* BPON₂ in Cc: r²SCAN mass density 3.32 g cm⁻³, formation energy ΔEcp relative to the most competing phases 129 meV per atom, cohesive energy 5.60 eV per atom
* Mn₂ZnAl₆Sb₆Te₃ in R3: r²SCAN+rVV10 mass density 4.55 g cm⁻³, cohesive energy 3.39 eV per atom
* yttrium gallium ruthenium oxide Y₂GaRuO₆ in P2₁/c: r²SCAN mass density 6.56 g cm⁻³, formation energy ΔEcp relative to the most competing phases 76 meV per atom, cohesive energy 6.14 eV per atom
* MoTeO₂F₆ in Cm: r²SCAN+rVV10 mass density 4.07 g cm⁻³, formation energy ΔEcp relative to the most competing phases 29 meV per atom, cohesive energy 4.28 eV per atom
* Ni₄Ge₅Te₃ in P1̄: r²SCAN mass density 7.52 g cm⁻³, formation energy ΔEcp relative to the most competing phases 92 meV per atom, cohesive energy 3.84 eV per atom, electronic density of states at the Fermi level N(EF) 0.25 per eV per atom
* ordered Hf₀.₅Zr₀.₅N in R3̄m: r²SCAN mass density 10.45 g cm⁻³, formation energy ΔEcp relative to the most competing phases 49 meV per atom, cohesive energy 7.35 eV per atom, electronic density of states at the Fermi level N(EF) 0.31 per eV per atom
* lanthanum copper gallium oxide La₃Cu₂GaO₉ in P3̄c1: r²SCAN+U mass density 7.19 g cm⁻³, formation energy ΔEcp relative to the most competing phases 27 meV per atom
* titanium cadmium carbide Ti₇Cd₃C₄ in R3̄m: r²SCAN mass density 6.02 g cm⁻³, formation energy ΔEcp relative to the most competing phases -2 meV per atom
* Ru2Be3Ge in P4/mmm: GGA-PBEsol mass density 7.60 g cm⁻³, formation energy ΔEcp relative to the most competing phases 230 meV per atom, electronic density of states at the Fermi level N(EF) 0.33 per eV per atom
* intermetallic Ni₉In₇Ga₂ in P6/mmm: r²SCAN mass density 8.35 g cm⁻³, cohesive energy 3.84 eV per atom, electronic density of states at the Fermi level N(EF) 0.407 per eV per atom
* SiPN₃ in Cc: r²SCAN mass density 3.00 g cm⁻³, formation energy ΔEcp relative to the most competing phases 8 meV per atom, cohesive energy 5.29 eV per atom
* RuBO₃ in R3̄c: r²SCAN mass density 5.79 g cm⁻³, formation energy ΔEcp relative to the most competing phases 57 meV per atom, cohesive energy 5.95 eV per atom
* As₂Se₂S in R3̄m: r²SCAN+rVV10 mass density 5.10 g cm⁻³, formation energy ΔEcp relative to the most competing phases 46 meV per atom, cohesive energy 3.03 eV per atom
* intermetallic LuCu in Cmcm: r²SCAN+rVV10 mass density 10.19 g cm⁻³, formation energy ΔEcp relative to the most competing phases 22 meV per atom, cohesive energy 4.62 eV per atom, electronic density of states at the Fermi level N(EF) 0.73 per eV per atom
* GeVO₄ in I4₁md: r²SCAN+U mass density 5.43 g cm⁻³, formation energy ΔEcp relative to the most competing phases -1 meV per atom
* scandium zirconium nitride ScZrN₂ in P3̄m1: r²SCAN mass density 5.82 g cm⁻³, formation energy ΔEcp relative to the most competing phases 30 meV per atom, cohesive energy 6.90 eV per atom, electronic density of states at the Fermi level N(EF) 0.24 per eV per atom
* ScSI in Pmmn: r²SCAN+rVV10 mass density 3.83 g cm⁻³, formation energy ΔEcp relative to the most competing phases -11 meV per atom, cohesive energy 4.79 eV per atom
* BaSr₃In₆Ga₂Ge₁₅ in R3: r²SCAN mass density 5.53 g cm⁻³, formation energy ΔEcp relative to the most competing phases 39 meV per atom, cohesive energy 3.45 eV per atom
* WC-type ZrSe: r²SCAN mass density 7.02 g cm⁻³, formation energy ΔEcp relative to the most competing phases -141 meV per atom, cohesive energy 5.66 eV per atom, electronic density of states at the Fermi level N(EF) 0.08 per eV per atom
* scandium niobium boride ScNbB₄ in P6/mmm: r²SCAN mass density 5.27 g cm⁻³, formation energy ΔEcp relative to the most competing phases 28 meV per atom, cohesive energy 6.81 eV per atom, electronic density of states at the Fermi level N(EF) 0.15 per eV per atom
* 2H-copper scandium oxide in P6₃/mmc: r²SCAN mass density 4.59 g cm⁻³, cohesive energy 5.99 eV per atom
* cesium iron oxide CsFeO₂ in I4̄2d: r²SCAN+U mass density 4.94 g cm⁻³, formation energy ΔEcp relative to the most competing phases -107 meV per atom
* HgCdSe2 in P-4m2: r²SCAN+rVV10 mass density 6.81 g cm⁻³, formation energy ΔEcp relative to the most competing phases 17 meV per atom, cohesive energy 2.33 eV per atom
* sodium calcium nitride NaCaN₄ in I4₁/amd: GGA-PBEsol mass density 2.64 g cm⁻³, formation energy ΔEcp relative to the most competing phases 50 meV per atom, electronic density of states at the Fermi level N(EF) 0.47 per eV per atom